r2SCAN+rVV10 gives C11H12F3NO2 (P21) an average C Bader charge of 0.32 e, an average H Bader charge of 0.06 e, an average O Bader charge of -0.86 e, an average N Bader charge of -0.52 e and an average F Bader charge of -0.67 e.
r2SCAN meta-GGA gives MgHf2Rh2 (P4/mbm) an electric field gradient (EFG) V_zz at magnesium nuclei of 2.74 ×10²¹ V/m², a Mg-site field-gradient asymmetry parameter of 0.00, a Mg quadrupolar coupling magnitude of 13.2 MHz, a highest NQR transition frequency for Mg of 3.96 MHz, an electric field gradient (EFG) V_zz at hafnium nuclei of 16.3 ×10²¹ V/m² and a Hf-site field-gradient asymmetry parameter of 0.55.
r2SCAN+U predicts that tetragonal Ba₂Nd₂Cu₂Ti₂O₁₁ (P4/mmm) has a 5p-projected electron count per Ba site in the occupied bands of 5.9, a VBM-referenced center of mass of the occupied Ba 5p partial DOS of -11.11 eV, a 5d-projected electron count per Nd site in the occupied bands of 1.2, a VBM-referenced center of mass of the occupied Nd 5d partial DOS of -3.11 eV, a 3d-projected electron count per Cu site in the occupied bands of 9.2 and a VBM-referenced center of mass of the occupied Cu 3d partial DOS of -3.65 eV.
r2SCAN meta-GGA gives orthorhombic Ca₂RhPtP₂ (Pmc2₁) an electric field gradient (EFG) V_zz at rhodium nuclei of 7.37 ×10²¹ V/m² and a Rh-site field-gradient asymmetry parameter of 0.96.
r2SCAN+rVV10 predicts that orthorhombic BaCeCuSe₃ (Cmcm) has an a-axis electron effective mass of 0.44 mₑ, an electron effective mass along b of 0.81 mₑ and an electron effective mass along [001] of 1.1 mₑ.
r2SCAN+rVV10 predicts that monoclinic FrFeSe₂ (C2/c) has a m_e* (DOS) of 5.3 mₑ, a 300 K effective density of conduction-band states N_C of 3e+20 per cm³, a separation between the lowest conduction band and the next one of the same spin of 0.03 eV, a hole effective mass of 1.2 mₑ, a density of states effective mass of holes of 1.6 mₑ and a 300 K effective density of valence-band states N_V of 5e+19 per cm³.
r2SCAN meta-GGA gives Ca2Au7Al3 (P2/m) an absorption cross section per unit volume of a small sphere in water from 400 to 700 nm of 30 μm²/μm³ and an absorption cross section per unit volume of a small sphere in water from 700 to 1350 nm of 3.1 μm²/μm³.
r2SCAN meta-GGA predicts that orthorhombic AgSbS₂ (Fdd2) has a m_e* (DOS) of 1.8 mₑ, a 300 K effective density of conduction-band states N_C of 5.9e+19 per cm³, an energy separation to the next conduction band of 0.00 eV, a hole effective mass of 0.25 mₑ, a density of states effective mass of holes of 0.37 mₑ and a 300 K effective density of valence-band states N_V of 5.7e+18 per cm³.